Computed values

| Formula | Case | Method | Remark | Result |
|---|---|---|---|---|
| bare anatase TiO$_{2}$(101) slab | ordered monolayer of the alcohol C12H26O (R-OH → RO* + H*, R = dodecyl, H* on a surface anion), 5.17 molecules per nm², 2 per cell | r2SCAN+rVV10 on rev-vdW-DF2 geometries | this kind of calculation missed its lab check; such changes were mostly too negative; protons moved, so the layer isn't quite the equation's product | Φ$_{coated}$ − Φ$_{uncoated}$ (step in E$_{vac}$ at zero band bending) -1.79 eV |
| HfO$_{2}$ (Pca2₁) doped with Ce at 6.25% of the cation sublattice | (001) film at 0% biaxial strain, one quasi-random Hf30Ce2O64 cell, lowest unconstrained path found for polarization reversal in 32 formula units | r2SCAN+rVV10 | not checked against measurements | transition-state energy for polarization switching, relative to the initial polar state 39.2 meV per formula unit |